Compound & Symmetry & System & Theory & Remark & Result \\
\hline
Ir2Si2Sr & - & (100)-oriented slab, roughly 8 angstroms thick, using the ordered phase's crystallographic axes, outermost iridium atoms replaced by ruthenium & r²SCAN & - & D(E) averaged from about 0.2 eV below to about 0.2 eV above EF 0.467 states/eV per atom \\
GaTeY2(001) & Cmcm & 10.3 Å thick & r²SCAN+SOC & - & D(E) averaged from about 0.2 eV below to about 0.2 eV above EF 0.678 states/eV per atom \\
PuRu & Pm-3m & (110) surface, 9.4 Å film & mBEEF & doubtful & D(E) averaged from about 0.2 eV below to about 0.2 eV above EF 2.511 states/eV per atom; degree of spin polarisation around EF 76.03 %; maximum spin magnetic moment on a single atom 5.453 μ_B \\
Ag2Al(100) & C2/m & 19.8 Å thick & OFR2 & - & D(E) averaged from about 0.2 eV below to about 0.2 eV above EF 0.285 states/eV per atom \\